step MoCl4* + H* → MoCl3* + HCl* on the Si-terminated (112) facet of the tetragonal phase of MoSi2 by rev-vdW-DF2 (remark: the barrier may be too low, as DFT didn't follow the whole path) => Mo-Cl distance in the transition state (breaking bond) 3.32 Å, Cl-H distance in the transition state (forming bond) 1.32 Å, magnitude of the transition state's imaginary frequency (rigid slab) 39 cm-1, net Bader charge on the adsorbate in the transition state -0.79 e, zero-point correction to the forward barrier -0.01 eV
surface reaction MoO(HCl)NCl(ads) → MoONCl(ads) + HCl(ads) on Mo/N-terminated β-Mo2N(001) by rev-vdW-DF2 => Mo-Cl distance in the transition state (breaking bond) 3.85 Å, magnitude of the transition state's imaginary frequency (rigid slab) 56 cm-1, net Bader charge on the adsorbate in the transition state -1.26 e, zero-point correction to the forward barrier 0.00 eV